{"formula": "cleavage of adsorbed N₂O to adsorbed NO plus adsorbed N on Mo(110) precovered to 1.1 PhMe per nm²", "case": "A = 1.75 nm²", "xc": "optB88-vdW//rev-vdW-DF2", "remark": "the same calculation in rev-vdW-DF2 missed its lab check on clean surfaces' barriers; the clean surface's cell may differ in width; the clean surface's value is doubtful; the top lies below the separated reactants or products", "energy of the transition state less that on the clean surface, both relative to the gas [eV]": 0.00}
{"formula": "CH₃CH(CH₃)OH* → CH₃C(CH₃)OH* + H* step on the (0001) facet of Ru precovered with 2.9 TMM per nm²", "case": "1.02 nm² cell, tmm: trimethylenemethane", "xc": "rev-vdW-DF2", "remark": "this method missed its lab check on clean surfaces' barriers; it binds differently on the clean surface", "energy of the transition state less that on the clean surface, both relative to the gas [eV]": 1.14}
{"formula": "Ni(CH₂CHCH₂)₂* → Ni(CH₂CHCH₂)* + CH₂CHCH₂* on the (111) face of NiSi, Ni/Si-terminated, with 5.2 Cl nm⁻² preadsorbed", "case": "A = 1.16 nm²", "xc": "rev-vdW-DF2", "remark": "this method missed its lab check on clean surfaces' barriers; the layer rearranges into a higher form than its reference, and a lower one may exist; the search may have missed a lower arrangement of the layer; it binds differently on the clean surface", "energy of the transition state less that on the clean surface, both relative to the gas [eV]": 1.08}
{"formula": "the reaction Rh(CH2CHCH2)3* → Rh(CH2CHCH2)2* + CH2CHCH2* on Rh(211) precovered with 7.3 CO per nm²", "case": "1.78 nm² cell", "xc": "r2SCAN+rVV10//rev-vdW-DF2", "remark": "the same calculation in rev-vdW-DF2 missed its lab check on clean surfaces' barriers; the slab's lower magnetic state isn't used; it binds differently on the clean surface; the clean surface's value is doubtful", "energy of the transition state less that on the clean surface, both relative to the gas [eV]": 1.52}
{"formula": "reaction TaBr* → Ta* + Br* on Al-terminated Al₃Ta(110) precovered with 2.9 I per nm²", "case": "A = 1.4 nm²", "xc": "optB88-vdW//rev-vdW-DF2", "remark": "the same calculation in rev-vdW-DF2 missed its lab check on clean surfaces' barriers", "energy of the transition state less that on the clean surface, both relative to the gas [eV]": -1.01}
{"formula": "H loss from SiHCl₃* to give SiCl₃* and H* on the Si-terminated (110) facet of Mo₃Si already carrying 5.9 I adatoms per nm²", "case": "A = 1.35 nm²", "xc": "RPBE//rev-vdW-DF2", "remark": "the barrier may be too high, as the path starts above the reactants' lowest state; the layer rearranges into a higher form than its reference, and a lower one may exist; it binds differently on the clean surface; the clean surface's value is doubtful", "energy of the transition state less that on the clean surface, both relative to the gas [eV]": 2.59}
{"formula": "dissociation of adsorbed H₂ into 2 H adatoms on Ir(111) with PF₃ preadsorbed at 2.9 nm⁻²", "case": "A = 1.03 nm²", "xc": "RPBE//rev-vdW-DF2", "remark": "a stray imaginary mode, so a lower structure may lie near; the saddle is mainly another motion than the bond's breaking; the clean surface's value is doubtful", "energy of the transition state less that on the clean surface, both relative to the gas [eV]": 0.05}
{"formula": "reaction Ru(acac)2(CO)2* → Ru(acac)(CO)2* + acac* on Al-terminated RuAl(100) precovered with 1.9 CH3CH(CH2)CH3 per nm²", "case": "1.61 nm² cell, acac: acetylacetonate", "xc": "RPBE//rev-vdW-DF2", "remark": "the clean surface was searched harder than the layer; the top lies below the separated reactants or products", "energy of the transition state less that on the clean surface, both relative to the gas [eV]": 0.24}